DFT results

crystal, symmetry, system, theory, remark, result
amorphous In-Ga oxide (In:Ga = 2:1), -, "O atom (bonded to 4 In; 2.92 Å from the defect) at an O vacancy holding two H (charge +2; as one H on metal and a hydroxyl; the missing O was bonded to 2 In and 2 Ga; nearest metals Ga at 1.8 Å, Ga at 1.9 Å, In at 2.7 Å, In at 3.2 Å and Ga at 3.5 Å)", HSE06 on r²SCAN geometries, such values missed their lab check; a learned potential made the glass; includes a lasting rearrangement of the glass, NQCC C_Q for ¹⁷O 4.62 MHz
iridium, No. 225, "randomly placed Ru atoms on Ir sites, 5.8 per 100 lattice sites", r²SCAN on PBEsol geometries, -, approximate Ir share of the projected DOS at the Fermi level 93 %; approximate Ru share of the projected DOS at the Fermi level 7 %
"wz-AlN:Sr,Ti with 8.33% Sr and 8.33% Ti as percentages of all cation sites", -, "stress-free, one quasi-random Al40Sr4Ti4N48 cell, uniform polarization reversal through the layered hexagonal structure", HSE06 on r²SCAN+rVV10 geometries, -, calculated band gap (at the transition state) 2.3 eV
α-cristobalite SiO2(101) with a single-silanol density of 4.9 nm⁻², -, "band of the symmetric Si-C stretch of CH3 bonded to Si (mixed with the symmetric Si-O stretch of O bonded to two Si; one mode per cell) at the reacting site before the step O-SiMe3* + AlMe2(OiPr) → O-AlMe(OiPr)* + SiMe4 (earlier: SiMe3(NMe2) binds at O-H and loses NMe2 as HNMe2), 1.6 nm² cell", r²SCAN+rVV10, "less sure, as it couples to atoms that were held", contribution of the assigned motion to the band 72 %
cubic boron nitride, -, "vacancy–O complex (V_B–O_N), charge 0, spin 1, about C3v symmetry, nucleus: B with 4 N at 1.52 to 1.58 Å, 1.52 Å from the atom with the most spin, mean of 6 alike", HSE06, in a test radical the isotropic part was over 25% off the all-electron value, A(¹¹B) principal value (smallest in magnitude) -4.39 MHz; intermediate-magnitude principal value of A(¹¹B) -8.30 MHz; ¹¹B principal hyperfine component Azz (largest in magnitude) -9.05 MHz; core-polarization contribution to the ¹¹B isotropic hyperfine coupling constant 0.65 MHz
bare RuAl(110) surface, -, "ordered monolayer of the alkyne C8H6 (R-C≡CH → RCC* + ½ H2, R = phenyl), 3.19 molecules per nm², 2 per cell", optB88-vdW on rev-vdW-DF2 geometries, not checked against measurements; r2SCAN+rVV10's magnetism here may be an artefact; noisy by about 0.05 eV, work function of the unfunctionalized surface 4.92 eV
AlF3, -, "recoiling Al atom, α-AlF3 structure, bonded to 6 F, 176-atom cell at 0 K, kicked about 3° off [10-10], 40° from pointing at a bonded neighbour, on a line that passes 1.1 Å from the F atom 1.4 Å ahead, one trajectory after a recoil of 81 eV", RPBE on r²SCAN geometries, not checked against measurements, trajectory maximum of E_pot − E_pot(perfect crystal) 48.13 eV
"bond-breaking step CH3OH* → CH2OH* + H* on chlorine-precovered rhodium (211), 5.6 Cl nm⁻²", -, 1.07 nm² cell, harmonic transition-state theory on RPBE//rev-vdW-DF2, "the barrier may be too high, as the path starts above the reactants' lowest state; any barrier to entering the layer is left out", "log10 γ (reaction probability per gas-phase collision with the surface, no blocking by the layer, 300 °C) -11.4"